Crystal, Symmetry, System, Method, Remark, Result
monoclinic HfO2, -, "migration of the H interstitial, q = -1", r2SCAN meta-GGA, The r2SCAN search in the smaller supercell gave a path whose top lies 0.5 eV above this path's highest saddle in that same cell; this method missed its lab check, ΔEm for migration in the (1 0 0) plane 1.63 eV
TmNiAl4, Cmcm, "Al migration by the interstitial mechanism, path: the easiest", r2SCAN on a learned potential's paths, -, Em 0.17 eV